Calculated properties

Task: estimate the r²SCAN result for interstitial fluorine at the coincidence boundary between IrAl(110) and the Ta-terminated (0001) surface of WC-type TaN (one solute atom per 1.14 nm², matched at 9:16 surface cells, rotated by 5.9°, TaN strained by -0.4% and -4.2%) (remark: this method missed its lab check; an idealized interface, with no sites tried inside the TaN; the host has moments that may be an artifact; the conductor would break within itself first).
Answer: Rice-Wang embrittlement energy per solute atom, signed negative for embrittlers and positive for cohesion enhancers, solute ending up on the IrAl fracture surface -2.40 eV and ΔW_sep (solute on the IrAl fracture surface) -0.34 J m-2

Task: estimate the ωB97M-V/SMD//B3LYP-D4 with no outer waters result for aqueous [Mn(HSO4)(H2O)5]⁺ (octahedral, sextet, ligand bound by 1 sulfuryl O, protonated at sulfuryl O; ligand, in any protonation state: sulfate).
Answer: HOMO eigenvalue -9.815 eV, E_LUMO (possibly a diffuse state) 0.347 eV, solvation energy from a continuum solvent model -503.9 kJ mol⁻¹ and μ about the COM 27.55 D

Q: What does r2SCAN+rVV10 with HSE06 band edges give for a substitutional Pt impurity at the Ge site in ordered GeSe0.25S0.75 (#2) (an ordered alloy, on the 2i site with 2 S + 1 Se neighbours at a mean 2.48 Å) (remark: such peaks were too low in GaN)?
A: The photoluminescence peak energy for radiative recombination of a conduction-band electron with the defect in charge state 0 is 0.40 eV.

Task: estimate the HSE06 on r2SCAN geometries result for the recoil ejection of Br from the surface of initially bare amorphous InGaZnO4, then modified (added HBr: 0.9 per nm²) (kick along the outward normal to the Br atom, which has 2 Br-Zn bonds to the surface and is outermost, 1.16 nm² cell at 0 K) (remark: not checked against measurements; not converged with the k-mesh; a learned potential made the glass).
Answer: unrelaxed removal energy of neutral Br (all atoms fixed) 4.24 eV

Task: estimate the r²SCAN result for an In atom (bonded to 5 O; 3.96 Å from the defect) at an O vacancy with one H 2.4 Å away (charge -1; as H on metal; the missing O was bonded to 2 In and 2 Zn; the metals nearest to the vacant site are In at 1.8 Å, Zn at 2.2 Å, In at 2.4 Å, Zn at 2.4 Å and Zn at 3.5 Å) in amorphous ternary oxide containing indium and zinc in a mole ratio of 1 to 2 (remark: such values missed their lab check, which had only other elements; a learned potential made the glass; it may ionize in a larger cell; metals trap two of the electrons, and in HSE06 such forms are almost never as stable as charge +1).
Answer: ¹¹⁵In quadrupolar coupling constant C_Q 282 MHz and quadrupole asymmetry parameter η 0.21

Q: What does r²SCAN give for Pt on Ta's site in Ta2C (P-3m1)?
A: The local magnetic moment on Pt is 0 μB, the relaxation volume is -1.9 Å^3, the shortest platinum-carbon distance is 2.33 Å and the shortest platinum-tantalum distance is 2.91 Å.

Task: estimate the HSE06 ΔSCF on r2SCAN geometries result for a Ga atom (neighbours O at 1.91, 1.91, 1.91 and 2.12 Å; H at 1.67 Å; nearest metal In at 3.13 Å; 1.67 Å from the defect) at an O vacancy holding two H (charge 0; as two H on metals; the missing O was bonded to 1 In and 2 Ga; nearest metals Ga at 1.9 Å, Ga at 2.0 Å, In at 2.5 Å, In at 3.1 Å and In at 3.3 Å) in amorphous In-Ga oxide (In:Ga = 2:1) (remark: not checked against measurements; a learned potential made the glass).
Answer: EB(Ga 2p) − ⟨EB(Ga 2p, defect-free film)⟩ -0.10 eV

Q: What does PBE0-D3(BJ)//ωB97X-D3(BJ) give for the gas-phase dissociative electron attachment e⁻ + Ga(OH)(Me-amd)2 → Ga(Me-amd)2 + OH⁻ (Me-amd: N,N'-dimethylacetamidinato) (remark: not checked against measurements)?
A: The 0 K thermochemical threshold energy is 2.87 eV.

Task: estimate the HSE06-D3(BJ)//r2SCAN+rVV10 with a ωB97M-V cluster correction result for the etch step (*Si)2(*SiH)Si(NH2) + H2O(g) + H2O(g) → (*Si)2Si(NH2)(OH) + *SiH2 + H2O(g) (H2O breaking the Si-Si dimer bond, with a second H2O as the proton's relay) on silicon (100)-(2×1) surface whose dimers each carry one NH2 and one H, with NH2 always on the same side of the row (1.18 nm² cell) (remark: r2SCAN+rVV10 missed its lab check on barriers; the saddle may be that of another motion).
Answer: forward barrier from the adsorbed state 1.66 eV, TS energy relative to isolated reactants 0.61 eV and reverse activation energy relative to the adsorbed products 2.16 eV

Task: estimate the HSE result for In on Ge's site next to a vacancy of Ge in diamond-cubic Ge (Fd-3m) (net spin 0 μB at charge -1 and 1 μB at charge -2) (remark: it has rearranged away from the named sites; the spin is unsure; depends on the cell's size).
Answer: offset ΔQ of the potential energy curve minima for charge states -1 and -2 0.68 amu^½ Å and largest atomic displacement between the -1 and -2 charge states 0.02 Å

Q: What does r²SCAN give for interstitial O diffusion in Ta4N5 (#87) (at the highest saddle for diffusion along [001], O next to 1 N, host N displaced off the lattice sites)?
A: The O Bader charge is -0.89 e and the V_Bader(O) is 9.1 Å^3.

Task: estimate the HSE result for V_Si with 2 H atoms added, near the interface of Si4O5N2 on Si(001) (1.0 Å into the Si from interface 1) (remark: one site in one model).
Answer: total spin magnetisation in charge state -2 0.00 μB

Task: estimate the r2SCAN+rVV10 result for a C atom (bonded to 3 H and N; one of 4 alike) of intact adsorbed W(NtBu)2(NMe2)2 on clean Ru(0001) (coverage 0.63 per nm²) (remark: partly dissociated, with a bond stretched by over 18%; at best metastable, as a reacted form is lower).
Answer: interatomic distance between bonded C and H atoms 1.10 Å, interatomic distance between bonded C and N atoms 1.45 Å and z coordinate relative to the highest non-hydrogen atom of the slab without adsorbate 3.3 Å

Q: What does HSE give for a substitutional S impurity at the P site paired with the Ga vacancy in zincblende gallium phosphide (#216) (charge -1, spin 1/2, about Cs symmetry, nucleus: P with 4 Ga at 2.36 to 2.38 Å, 3.97 Å from the atom with the most spin, mean of 2 alike) (remark: the isotropic part lacks core polarization)?
A: The ³¹P HFC Axx (principal value of smallest magnitude) is 5.19 MHz, the ³¹P hyperfine parameter Ayy (principal value of intermediate magnitude) is 5.42 MHz and the largest-magnitude principal value of the ³¹P hyperfine tensor is 30.5 MHz.

Q: What does r2SCAN on HSE06 geometries give for a substitutional Mg impurity at the B site paired with a H interstitial in c-boron nitride (charge -1, spin 1/2, about C3v symmetry, nucleus: N with 4 B at 1.56 to 1.57 Å, 3.09 Å from the atom with the most spin) (remark: this charge is never the stable one)?
A: The ¹⁴N nuclear quadrupole coupling constant is -0.01 MHz and the spin density integrated over the atom's Voronoi cell is 0.002 electrons.

Q: What does ωB97M-V/SMD//B3LYP-D4 give for the TiF3-NHTi(OH)3 + H2O reaction (aq, Ti–N cleavage, cluster model of oxidized Ti nitride surface) (3 further explicit waters, in pure water, hydrolysis) (remark: this method missed its lab check; the metal has fewer neighbors than in many solids, so may react far more easily than its film; the metal may hold too few waters; ωB97M-V's barriers on metals are below measured ones; forms with a further bridge, which can be much lower, were left out)?
A: The gas-phase electronic contribution to ΔG‡ at 25 °C is 78.9 kJ mol⁻¹, the ΔΔG‡_solv (continuum model, 25 °C) is -36.8 kJ mol⁻¹, the ZPE correction to the activation free energy at 25 °C is -9.6 kJ mol⁻¹, the thermal enthalpy component of the free energy barrier at 25 °C is 1.7 kJ mol⁻¹ and the contribution of the entropy of activation to ΔG‡ at 25 °C (−TΔS‡) is -3.9 kJ mol⁻¹.

Task: estimate the optB88-vdW//rev-vdW-DF2 result for the reaction NiCp(NO)* → Ni(Cp)* + NO* on Al/Ni-terminated NiAl(110) precovered with 3.0 (Cp) per nm² (1.64 nm² cell) (remark: the same calculation in rev-vdW-DF2 missed its lab check on clean surfaces' barriers; the clean surface's cell may differ in width).
Answer: change in transition-state energy from the clean surface, with both energies relative to the gas 0.56 eV

Task: estimate the optB88-vdW//rev-vdW-DF2 result for the reaction AlCl3* → AlCl2* + Cl* on Al-terminated γ-TiAl(110) precovered with 8.8 Cl per nm² (1.37 nm² cell) (remark: the same calculation in rev-vdW-DF2 missed its lab check on clean surfaces' barriers; the layer has a lower arrangement that the search missed; the surface itself rearranges; the layer rearranges into a higher form than its reference, and a lower one may exist; the search may have missed a lower arrangement of the layer; may include a further rebuilding of the surface; the layer is metastable; only an estimate, as no saddle converged).
Answer: transition-state energy referenced to the vapor-phase reactant 0.60 eV and change in transition-state energy from the clean surface, with both energies relative to the gas 2.36 eV

Task: estimate the result of a collision-limit estimate on r2SCAN-D4//PBE0-D3(BJ) for the gas-phase reaction Mo(CO)5(PH3) → Mo(CO)4(PH3) + CO (remark: not checked against measurements).
Answer: log10 of the upper-bound first-order rate constant (s⁻¹) in the high-pressure limit at 200 °C -1.0, log10 of the upper-bound first-order rate constant (s⁻¹) in the high-pressure limit at 300 °C 2.3 and log10 of the upper-bound first-order rate constant (s⁻¹) in the high-pressure limit at 400 °C 4.7

Q: What does optB88-vdW on rev-vdW-DF2 geometries give for an ordered monolayer of the carboxylic acid C12H25NO2 (R-COOH → RCOO* + H*, R = 11-aminoundecyl, H* on a surface anion) on bare (-111) surface of the monoclinic polymorph of ZrO2 (4.51 molecules per nm², 2 per cell) (remark: this kind of calculation missed its lab check; such changes were mostly too negative)?
A: The ΔWF upon coating (vacuum-level offset, band bending not included) is -1.93 eV.

Q: What does RPBE give for a single Sb atom adsorbed on clean TiN(111) with Ti as the outermost layer (remark: not checked against measurements; the program warned about an electronic state; the slab's magnetism may be an artefact)?
A: The ΔE_ads from the free atom (negative = exothermic) is -4.160 eV.

Q: What does PBEsol on HSE06 geometries give for a substitutional Ca impurity at the Hf site paired with a substitutional W impurity at the Hf site in monoclinic hafnium oxide (#14) (charge +1, spin 1/2, about C1 symmetry, nucleus: O with 2 Hf at 2.09 to 2.22 Å and 1 Ca at 2.27 Å, with the most spin) (remark: this charge is never the stable one)?
A: The isotropic part of the ¹⁷O hyperfine tensor is -19.7 MHz, the ¹⁷O anisotropic hfi parameter (A∥ − a)/2 is -80.1 MHz, the ¹⁷O quadrupole coupling constant is -9.14 MHz and the spin density integrated over the atom's Voronoi cell is 0.553 electrons.

Q: What does r2SCAN ΔSCF give for an O atom (bonded to 2 Zr at 2.06 to 2.49 Å and 2 Hf at 2.16 to 2.23 Å; 2.3 Å from the defect's centre; 4.3 Å into the orthorhombic Hf0.5Zr0.5O2 from the electrode's outer plane that the polarization points towards) at an O vacancy (2.1 Å into the orthorhombic Hf0.5Zr0.5O2 from the electrode's outer plane that the polarization points towards) in a stack of orthorhombic Hf0.5Zr0.5O2 between W(001) electrodes with 6.0 more O per nm² (remark: atoms' shifts narrowly missed their lab check; one small model of the interface; the stack has a lower, rebuilt form; the shift's zero is unsure by a few tenths of an eV)?
A: The O 1s core-level binding-energy shift relative to the mean line 3 to 5.5 Å from the metal in the defect-free orthorhombic Hf0.5Zr0.5O2 is 0.56 eV.

Q: What does r2SCAN+rVV10 give for the ligand transfer F* + CH3COOH → CH3COO* + HF, which hands CH3COO to a top Hf atom (originally bonded to 6 F) on HfF4 (100) (1.52 nm² cell)?
A: The zero-point energy contribution to the activation energy from the adsorbed state is -0.12 eV, the difference in zero-point vibrational energy between the transition state and the separated reactants is -0.04 eV and the zero-point correction to the adsorption energy before reaction is 0.08 eV.